Calculated properties

Within PBEsol ΔSCF on r2SCAN+rVV10 geometries, a surface Ru atom (bonded to H and 9 Ru; level with the adsorbate-free surface's top heavy atom) beside intact adsorbed 2,2,6,6-tetramethyl-3,5-heptanedione (enol) on bare Ru(0001) slab (adsorbed at an areal density of 0.63/nm²) (remark: its lab check passed, but had no case like this) is found to have a Ru 3d5/2 core-level binding energy (CLBE, Fermi-level reference, aligned to one measured peak) of 279.66 eV and a Ru 3d5/2 CLS relative to the substrate component of -0.33 eV.